Simulation summary

PET-OMat-S (machine-learned potential) run on orthorhombic Ba4Ni [No. 43], (001) biaxial strain, ε = +1% finished: strain energy = 1.094 meV/atom, average in-plane stress (tensile positive) = 0.208 GPa
SevenNet-l3i5 (machine-learned potential) run on monoclinic Ca3Ag4In2 [No. 12], -2.4% axial strain in the [100] direction finished: strain energy = 1.799 meV/atom, tension-positive uniaxial stress = -0.977 GPa
PBEsol run on α-B2O3 [No. 152], [0001] axis strained by +3%, remaining dimensions unchanged finished: strain energy = 0.624 meV/atom, tension-positive uniaxial stress = 1.293 GPa
SevenNet-0 (machine-learned potential) run on USb2 [P4/nmm], +1% uniaxial strain along [100] finished: strain energy = 0.192 meV/atom, tension-positive uniaxial stress = 0.234 GPa
SevenNet-0 (machine-learned potential) run on rhombohedral TiMo3 [No. 166], (11-20) biaxial strain, ε = -3% finished: strain energy = 11.63 meV/atom, average in-plane stress (tensile positive) = -3.807 GPa
LDA run on monoclinic SnGe2SeTe2 [No. 8], +1.5% axial strain in the [010] direction finished: strain energy = 1.311 meV/atom, tension-positive uniaxial stress = 1.073 GPa
PBEsol run on orthorhombic Cs3RbOI2 [No. 71], (001) plane strained biaxially by +2%, remaining dimensions unchanged finished: strain energy = 2.827 meV/atom, average in-plane stress (tensile positive) = 0.508 GPa
EAM (force field) run on orthorhombic FeNi5 [No. 65], [001] axis strained by +4.5%, remaining dimensions unchanged finished: strain energy = 14.25 meV/atom, tension-positive uniaxial stress = 8.664 GPa
r²SCAN+D3(BJ) run on 1T-PtS2 [No. 164], +4.5% shear, axes [11-20] and [0001] finished: strain energy = 3.103 meV/atom, τ = 1.186 GPa
PBEsol run on CoNiIn12 [I4/mmm], +0.75% biaxial strain in the (110) plane (remark: doubtful) finished: strain energy = 0.752 meV/atom
vdW-DF-cx run on monoclinic H4FeO2Cl2 [No. 12], -1.5% axial strain in the [001] direction (remark: doubtful) finished: strain energy = 0.306 meV/atom
PBEsol run on orthorhombic Bi2Se3 [No. 62], -0.75% axial strain in the [010] direction finished: strain energy = 0.300 meV/atom, tension-positive uniaxial stress = -0.449 GPa
PET-OMAD-S (machine-learned potential) run on tetragonal CaAg2Ge2 [No. 139], (001) plane strained biaxially by +4.5%, remaining dimensions unchanged finished: strain energy = 32.98 meV/atom, average in-plane stress (tensile positive) = 5.273 GPa
MACE-MPA-0 (machine-learned potential) run on orthorhombic Co3Cu3Sn2 [No. 47], +1% axial strain in the [010] direction finished: strain energy = 0.304 meV/atom, tension-positive uniaxial stress = 0.719 GPa
PET-OMat-S (machine-learned potential) run on corundum-type Ti2O3 [R-3c], +3% uniaxial strain along [1-100], other dimensions held finished: strain energy = 8.218 meV/atom, tension-positive uniaxial stress = 8.222 GPa
MACE-MPA-0 (machine-learned potential) run on hexagonal Hf4AlC3 [No. 194], (11-20) biaxial strain, ε = +0.5% finished: strain energy = 0.972 meV/atom, average in-plane stress (tensile positive) = 2.111 GPa
MACE-MPA-0 (machine-learned potential) run on orthorhombic SnSi4Ge5 [No. 44], +2.25% shear, axes [100] and [001] finished: strain energy = 1.646 meV/atom, τ = 1.014 GPa
HSE06 run on tetragonal RuAl2 [No. 139], -0.5% axial strain in the [001] direction finished: strain energy = 0.066 meV/atom, tension-positive uniaxial stress = -1.223 GPa
r²SCAN run on trigonal InGaAs2 [No. 156], (10-10) plane strained biaxially by +2.4%, remaining dimensions unchanged finished: strain energy = 12.56 meV/atom, average in-plane stress (tensile positive) = 3.197 GPa
PET-OMat-S (machine-learned potential) run on Cs2Lu2Bi2S [I4/mmm], +0.8% uniaxial strain along [100] finished: strain energy = 0.583 meV/atom, tension-positive uniaxial stress = 0.590 GPa
SevenNet-0 (machine-learned potential) run on trigonal HfW4Si3C8 [No. 156], (0001) biaxial strain, ε = -1.5% finished: strain energy = 1.174 meV/atom, average in-plane stress (tensile positive) = -1.341 GPa
PET-MAD-S 1.6 (machine-learned potential) run on Ga4AlP2As3 [Imm2], -1.2% biaxial strain in the (010) plane finished: strain energy = 3.014 meV/atom, average in-plane stress (tensile positive) = -1.882 GPa
Stillinger-Weber (force field) run on trigonal HgZn5S5Se [No. 156], [0001] axis strained by -2.4%, remaining dimensions unchanged finished: strain energy = 5.684 meV/atom, tension-positive uniaxial stress = -3.787 GPa
PET-OMat-S (machine-learned potential) run on tetragonal Fe3B [No. 121], (001) plane strained biaxially by +3%, remaining dimensions unchanged finished: strain energy = 20.47 meV/atom, average in-plane stress (tensile positive) = 10.71 GPa